{"formula": "amorphous InGaZnO4 of low density (4.75 g/cm³)", "case": "In atom (with a share of the trapped electrons; neighbours O at 2.15, 2.17, 2.19 and 2.58 Å; nearest metal Ga at 2.65 Å; 1.97 Å from the defect) at an O vacancy holding one H (charge -1; as H on metal; the missing O was bonded to 2 In and 1 Ga; nearest metals Ga at 1.9 Å, In at 2.0 Å, In at 2.2 Å, Zn at 3.3 Å and Zn at 3.4 Å)", "xc": "LAK ΔSCF on r2SCAN geometries", "remark": "not checked against measurements; a learned potential made the glass; the structure isn't a minimum in HSE06; metals trap two of the electrons, and in HSE06 such forms are almost never as stable as charge +1; without the cell's charged background, about 0.2 eV higher per unit of positive charge", "In 3d core-level binding energy shift relative to the In average in the defect-free film [eV]": 0.11}